DFT (r2SCAN) gives U2As3Se (space group P4mm) a density of 9.60 g/cm³, an energy above competing phases of 2 meV/atom, a cohesive energy of 4.77 eV/atom and a states at Fermi level of 0.60 per eV per atom.
DFT (r2SCAN) predicts that AsGeH$_{3}$O$_{6}$ (space group P6$_{3}$, hexagonal) has a formation energy of -1.28 eV per atom.
r2SCAN+U predicts that F$_{8}$OsV (space group C2/m, monoclinic) (remark: the magnetic order is undecided) has a net magnetic moment of 0.00 μB per atom.
r2SCAN+D4 gives P$_{8}$Se$_{12}$ (space group P$\bar{1}$, triclinic) a density of 3.46 g/cm³ and an energy above competing phases of 53 meV/atom.
optB86b-vdW predicts that Br$_{2}$Cl$_{3}$Nb (space group P6$_{3}$/mmc, hexagonal) has a lattice energy of 85.2 kJ/mol.
hybrid DFT (HSE06) gives Al$_{2}$Cu$_{2}$Se$_{5}$Zn (space group C222, orthorhombic) a calculated band gap of 1.98 eV.
DFT (PBEsol) predicts that lanthanum disilicide (space group P6/mmm, hexagonal) has a logarithmic mean energy of the phonons that couple of 17.5 meV, a London penetration depth without defects of 45 nm, a coherence length without defects of 40 nm, a spread of the superconducting gap over the Fermi surface of 21 % and a product of λ and the phonons' mean square energy of 580 meV².
DFT (r2SCAN) predicts that BiCuLaSb (space group P4/nmm, tetragonal) has a calculated band gap of 0.00 eV.
DFT (r2SCAN) gives NaCuSe (space group P4/nmm) a formation energy of -0.73 eV per atom.
DFT (r2SCAN) predicts that BiNaNi$_{2}$O$_{6}$ (space group P312, trigonal) has a largest atomic moment of 1.56 μB, a magnetisation of 0.00 T and a lead of parallel spins over the best other order of -4 meV per magnetic atom.
hybrid DFT (HSE06) gives Ca$_{2}$MgP$_{2}$ (space group Pnma, orthorhombic) a calculated band gap of 2.07 eV.
HSEsol gives CdPRb (space group P6$_{3}$/mmc, hexagonal) a formation energy of -0.38 eV per atom.